O vacancy holding two H in amorphous In-Ga oxide (In:Ga = 3:1), 8 sampled sites that can trap electrons, Fermi level at the conduction band minimum by DD-PBE0 (remark: a learned potential made the glass; not checked against measurements) -> proportion of sites with a stable charge of +2 100 %
O vacancy binding two H atoms in amorphous In-Ga-Zn-O (In:Ga:Zn = 3:1:1), 8 sampled sites that can trap electrons, Fermi level at the conduction band minimum by HISS (remark: a learned potential made the glass; not checked against measurements) -> proportion of sites with a stable charge of +2 100 %